{"compound": "an O vacancy holding one H in amorphous InGaZnO4 of low density (5.24 g/cm³)", "system": "charge +1, with H bonded to In at 1.86 Å, In at 1.94 Å, and 2.71 Å from the nearest O", "method": "DFT-r2SCAN", "remark": "a learned potential made the glass; this method's wavenumbers just missed their lab check", "maximum harmonic vibrational wavenumber of H [cm^-1]": 1514, "QTAIM charge of H [e]": -0.44}